Calculated properties

| Formula | Case | Theory | Remark | Lower limit of log10 of the uptake rate on bare Ge over that on SiO2 (400 °C) | Lower limit of log10 of the uptake rate on bare Ge over that on SiO2 (500 °C) | Lower limit of log10 of the uptake rate on bare Ge over that on SiO2 (600 °C) | Upper limit of log10 of the uptake rate on bare Ge over that on SiO2 (400 °C) | Upper limit of log10 of the uptake rate on bare Ge over that on SiO2 (500 °C) | Upper limit of log10 of the uptake rate on bare Ge over that on SiO2 (600 °C) |
|---|---|---|---|---|---|---|---|---|---|
| clean p(2×2)-reconstructed Ge(100) surface with asymmetric dimers compared with amorphous SiO2 bearing 4.1 OH groups per nm² | initial uptake of AsH3 with no inhibitor, precursor at 10 Pa | transition-state theory on HSE06-D3(BJ)//r²SCAN+rVV10 (no better than guessing on published processes) | r2SCAN+rVV10 missed its lab check on sticking probabilities; first steps on ideal surfaces, not a film's selectivity; one patch of a glass that a learned potential made; the limits are for a further step that takes 1 s or no time; the slab has a lower form; this approach missed its lab check on selectivity; uptake on bare Ge may be too low | 11.9 | 8.7 | 6.2 | 20.2 | 17.7 | 15.8 |